At the HSE06 level, orthorhombic GaAsO₃ (Pnma) shows a calculated minimum direct band gap of 3.83 eV. At the r2SCANh level, rhombohedral Sr₂LaNbO₆ (R3) shows a net magnetic moment μ of 0.00 μB per atom. At the r2SCAN+rVV10 level, monoclinic KTl₅S₃ (Cm) shows a theoretical density of 7.27 g/cc, a decomposition energy (negative if stable) of 3 meV atom⁻¹ and an energy of cohesion of 3.00 eV per atom. According to r2SCAN, tetragonal Sc₂HfFe₆ (I4₁/amd) has a mean atomic volume of 14.5 Å³ per atom.